{"formula": "Sc3TiMnP5 (scandium titanium manganese phosphide)", "sg": "P63/mmc, hexagonal", "xc": "r2SCAN+rVV10", "formation energy [eV per atom]": -1.35}
{"formula": "ZnRh2SiS6", "sg": "P21/c, monoclinic", "xc": "r2SCAN+rVV10", "formation energy [eV per atom]": -0.67}
{"formula": "CaZrWN4", "sg": "Pnma", "xc": "r2SCAN", "formation energy [eV per atom]": -1.29}
{"formula": "BaPbCr2O5 (barium lead chromium oxide)", "sg": "Pnma, orthorhombic", "xc": "r2SCAN+U", "formation energy [eV per atom]": -2.27}
{"formula": "PNTe", "sg": "P-62m, hexagonal", "xc": "r2SCAN+rVV10", "formation energy [eV per atom]": 0.04}
{"formula": "ScVO4", "sg": "P21/c", "xc": "r2SCAN", "formation energy [eV per atom]": -3.11}
{"formula": "CoPt2Te4 (cobalt platinum telluride)", "sg": "P-3m1, trigonal", "xc": "r2SCAN+rVV10", "formation energy [eV per atom]": -0.34}
{"formula": "InSnTe (indium tin telluride)", "sg": "R-3m, rhombohedral", "xc": "r2SCAN+rVV10", "formation energy [eV per atom]": -0.28}